DFT results

## hydroxylated monoclinic HfO2(-111), with 2.3 terminal OH and 2.3 bridging OH per nm², I atom (bonded to Hf of the surface; accepting an H bond from O) of reacted HI (split into I (on Hf) and H (on O)), coverage 0.76 per nm²
r²SCAN on r²SCAN+rVV10 geometries results
remark: other products may be lower
ground-state Bader charge of I: -0.65 e
Bader charge on I in the core-hole state, including the charge of the hole: 0.09 e
change in adsorbate Bader electron population from the ground state to the core-hole state (overestimates electron transfer): 0.26

## clean RuAl(110), I atom (bonded to 2 Ru of the surface) of reacted HI (split into I (on Ru) and H (on Ru)), surface coverage 1.00 nm⁻²
r²SCAN on r²SCAN+rVV10 geometries results
remark: other products may be lower
ground-state Bader charge of I: -0.29 e
Bader charge on I in the core-hole state, including the charge of the hole: 0.01 e
change in adsorbate Bader electron population from the ground state to the core-hole state (overestimates electron transfer): 0.71

## clean amorphous InGaZnO4 surface, I atom (bonded to Si, and to Ga of the surface) of intact adsorbed SiH2I2, surface coverage 0.86 nm⁻²
r²SCAN on r²SCAN+rVV10 geometries results
remark: one small patch, and a learned potential made the glass; at best metastable, as a reacted form is lower
ground-state Bader charge of I: -0.47 e
Bader charge on I in the core-hole state, including the charge of the hole: 0.10 e
change in adsorbate Bader electron population from the ground state to the core-hole state (overestimates electron transfer): 0.27

## pristine Ru(0001), I atom (bonded to Hf, and to 3 Ru of the surface; one of 2 alike) of intact adsorbed HfI4, surface coverage 0.99 nm⁻²
r²SCAN on r²SCAN+rVV10 geometries results
remark: partly dissociated, with a bond stretched by over 18%
ground-state Bader charge of I: -0.31 e
Bader charge on I in the core-hole state, including the charge of the hole: -0.02 e
change in adsorbate Bader electron population from the ground state to the core-hole state (overestimates electron transfer): 0.81

## clean NiAl(110), I atom (bonded to 2 Ni of the surface; one of 2 alike) of intact adsorbed SiH2I2, surface coverage 1.08 nm⁻²
r²SCAN on r²SCAN+rVV10 geometries results
remark: partly dissociated, with a bond stretched by over 18%
ground-state Bader charge of I: -0.38 e
Bader charge on I in the core-hole state, including the charge of the hole: -0.04 e
change in adsorbate Bader electron population from the ground state to the core-hole state (overestimates electron transfer): 0.71

## Ir [Fm-3m, No. 225], I interstitial defect, most favorable position, I 6-fold coordinated by Ir
r2SCAN meta-GGA results
q_Bader(I): 0.88 e
I Bader volume: 12.9 Å³

## gaseous titanium tetraiodide (TiI4), I atom (bonded to Ti; one of 4 alike), in the isolated-molecule limit
r²SCAN on r²SCAN+rVV10 geometries results
ground-state Bader charge of I: -0.41 e
Bader charge on I in the core-hole state, including the charge of the hole: 0.16 e

## β-Si3N4(0001) termination carrying 6.0 NH2 + 6.0 NH per nm², I atom (bonded to Ti; accepting an H bond from N; one of 4 alike) of intact adsorbed TiI4, surface coverage 0.67 nm⁻²
r²SCAN on r²SCAN+rVV10 geometries results
remark: a bond of the surface opens
ground-state Bader charge of I: -0.52 e
Bader charge on I in the core-hole state, including the charge of the hole: 0.08 e
change in adsorbate Bader electron population from the ground state to the core-hole state (overestimates electron transfer): 0.18
spread of the I 3d5/2 initial-state shifts across like atoms (highest minus lowest): 0.19 eV